Computed values

Crystal; Space group; Case; Method; Remark; top zone-centre optical mode [1/cm]
BaCCsFO3; P-6m2; -; DFT (r2SCAN); without LO-TO splitting; 1417
SnTaV2; Cmcm; -2.25% biaxial strain parallel to (001), zero out-of-plane strain; DFT (r2SCAN); without LO-TO splitting; 316
Co2Ge2Zr; I4/mmm; -; hybrid DFT (HSE06); without LO-TO splitting; 346
PdPtSb2Sr2; Pc; lattice fixed to that of Sr2PdPtAs2; DFT (PBEsol); without LO-TO splitting; 282
Al2Ti; Cmmm; -; EAM (force field); without LO-TO splitting; 399
Al2SnTe; I-42d; -; DFT (r2SCAN); without LO-TO splitting; 341
Al3CuLa; I4mm; -; PET-OMat-S (machine-learned potential); without LO-TO splitting; 321
Rh7Sn; Fm-3m; -; HSE12s; without LO-TO splitting; 262
CSiTa2; P6_3/mmc; -; DFT (r2SCAN); without LO-TO splitting; 622
CsHgKO2; I4mm; -; DFT (r2SCAN); without LO-TO splitting; 619
HgPb3SnTe5; R3m; -; DFT (PBEsol); without LO-TO splitting; 128
O6PbPtSb; P312; -; hybrid DFT (HSE06); without LO-TO splitting; 639
Ag3PS4; P-43m; +1% biaxial strain in the (111) plane; SOGGA11; without LO-TO splitting; 438
Ga2Ni3Zn; P-3m1; -; DFT (PBEsol); without LO-TO splitting; 240
Li2Ta3; I4/mmm; -; DFT (r2SCAN); without LO-TO splitting; 402
B2W; R-3m; -; DFT (PBEsol); without LO-TO splitting; 923
As2GaIn2Sb; I-4m2; -; DFT (PBEsol); without LO-TO splitting; 228
CoGe; P6/mmm; -; HISS; without LO-TO splitting; 406
BiCdInMg; Pmmm; -2.4% strain along the [001] axis, no transverse cell relaxation; hybrid DFT (HSE06); without LO-TO splitting; 173
Au3SiSr2; R-3m; -; optB88-vdW; without LO-TO splitting; 183
Ga7P5Sb2; R3m; -; DFT (PBEsol); without LO-TO splitting; 362
NPdTi2; R-3m; -; PET-OMat-S (machine-learned potential); without LO-TO splitting; 605
Cu3NbS3Se; R3m; -; DFT (PBEsol); without LO-TO splitting; 427
Bi2Cs2O5; P1; -2.25% strain along the [100] axis, no transverse cell relaxation; DFT (PBEsol); without LO-TO splitting; 574